Simulation summary

Q: What does r²SCAN+D3(BJ)-ATM give for Zr2IrAuSn2 [R3m]?
A: The enthalpy of formation is -0.86 eV per atom.